Computed values

We ran DFT-r2SCAN on a pair of substitutional copper (replacing ruthenium) and interstitial hydrogen atoms in ruthenium in P6$_{3}$/mmc (96-site supercell, 1.89 Å apart, sharing 4 host neighbours, H beside 5 Ru) and found that its closest H-Ru contact is 1.93 Å.